DFT results

1. V6NiGe (Pm-3): r²SCAN (remark: metallic, and in good metals electrons carry most of the heat) Pugh's ratio B/G 2.05, longitudinal elastic wave velocity (vl) 6.85 km s⁻¹, transverse sound velocity 3.72 km s⁻¹, mean acoustic wave velocity 4.16 km s⁻¹, Debye temperature 527 K, minimum lattice thermal conductivity 1.4 W/mK
2. Y2Rh2Zn3 (C2/m): r²SCAN Y 4d orbital occupancy per atom 2.3, mean energy of the filled yttrium 4d states measured from the Fermi level -2.38 eV, Rh 4d orbital occupancy per atom 8.6, mean energy of the filled rhodium 4d states measured from the Fermi level -2.39 eV, Zn 3d orbital occupancy per atom 10, mean energy of the filled zinc 3d states measured from the Fermi level -7.24 eV
3. La3CTe2 (C2/c): r2SCAN+rVV10 La 5d orbital occupancy per atom 2.0, La 4f orbital occupancy per atom 0.2, mean energy of the filled lanthanum 4f states measured from the Fermi level -2.20 eV, C 2p orbital occupancy per atom 3.1, mean energy of the filled carbon 2p states measured from the Fermi level -1.74 eV, Te 5s orbital occupancy per atom 1.6
4. Ni3Zn2Al (P-3m1): r²SCAN NN Ni–Al separation 2.46 Å, NN Ni–Zn separation 2.46 Å
5. Li2LaInO4 (I-42m): r²SCAN main component Vzz of the EFG tensor at Li 0.37 ×10²¹ V/m², EFG asymmetry (Li) 0.00, modulus of the lithium nuclear quadrupole coupling e²Qq/h 0.354 MHz, maximum lithium nuclear quadrupole resonance (NQR) frequency 0.177 MHz, main component Vzz of the EFG tensor at La 6.11 ×10²¹ V/m², EFG asymmetry (La) 0.00
6. Li2CaCdSb2 (Pmc21): r2SCAN shifted to the HSE06 gap computed absorption onset relative to the band gap 0.41 eV, photon energy at which the direct absorption coefficient reaches 10 μm⁻¹ 2.13 eV, direct absorption coefficient at 589 nm 9.3 per μm, theoretical maximum power conversion efficiency of a 0.5 μm thick solar cell from direct absorption 21.0 %
7. CsMg3ZnP3 (Pmm2): r²SCAN NN Zn–P separation 2.41 Å, NN Mg–P separation 2.50 Å, NN Cs–P separation 3.85 Å
8. YMg4Ga2 (Cmmm): r²SCAN number of interstitial electrons per formula unit 0.36